formula, space group, system, functional, remark, shortest distance from Y to its first shell of neighbours [Å], longest distance from Y to its first shell of neighbours [Å]
Y2Sc3N5, C2/m, -, DFT-PBE, -, 2.346, 2.452
rhombohedral LaYAl2O6, "R32, #155", +3.6% uniaxial strain along [11-20], DFT-r2SCAN, "doubtful: the cells may differ in a second way, such as a distortion that only some of them made, so their differences needn't come from the stated change", 2.308, 2.343